Simulation summary

| Formula | Symmetry | Functional | Near-Fermi-level density of states (DOS, window half-width ≈ 0.2 eV) [states/eV per atom] |
|---|---|---|---|
| SrBi2S6 (strontium bismuth sulfide) | P-31m | optB86b-vdW | 0.370 |